IrMg2O4 (P2/m, No. 10); vdW-DF-cx; net magnetization: 0.0 μB/atom
SiTi5 (R32, No. 155), under an applied pressure of 7.5 GPa; rSCAN; average DOS within approximately ±0.2 eV of the Fermi level: 0.788 states/eV per atom